With r2SCAN ΔSCF on r2SCAN+rVV10 geometries, we obtain for a surface Zr atom (bonded to 6 O, and to As of the adsorbate; 1.6 Å below the adsorbate-free surface's top heavy atom) beside intact adsorbed AsH3 on hydroxylated monoclinic ZrO2(-111) surface (4.5 bridging OH/nm²) (0.75 nm⁻² coverage) (remark: its lab check passed, but had no case like this; its calibration, in a metal, may not carry over; less sure for a transition metal in a compound) an EB(Zr 3d5/2) (adsorbate-free surface E_vac = 0, calibrated to one experimental line) of 185.84 eV.
Calculations on a Zr atom (bonded to 3 N and 5 C, and to Si and Ni of the surface) of intact adsorbed ZrCp(NMe2)3 on clean NiSi(010) (Pnma setting, b the shortest axis) (0.44 nm⁻² coverage) with RPBE ΔSCF on r2SCAN+rVV10 geometries (remark: its lab check passed, but had no case like this; the thin slab distorts; the surface is metastable, as it has a lower form; partly dissociated, with a bond stretched by over 18%; its calibration, in a metal, may not carry over; less sure for a transition metal in a compound) yield a BE(Zr 3d5/2) relative to the Fermi edge with single-line experimental calibration of 180.72 eV.